DFT results

A (0001) slab of AgMg$_3$ (approx. thickness 12 Å, Cd instead of the outermost Ag) was studied in DFT-PBE, where its E$_{vac}$ − E$_F$ equals 3.51 eV.
A freestanding sheet of VSe$_2$ was studied in DFT-PBEsol, where its E$_{vac}$ − E$_F$ equals 5.08 eV.
Within DFT-PBEsol, the PdSb$_2$(001) surface (space group Pa$\bar{3}$, no. 205) (9.7 Å thick film) is found to have an E$_{vac}$ − E$_F$ of 4.31 eV.
Within DFT-PBEsol, the AuFeTe$_2$(10$\bar{1}$0) surface (space group P$\bar{3}$m1, no. 164) (7.2 Å thick film) (remark: doubtful) is found to have an E$_{vac}$ − E$_F$ of 4.76 eV.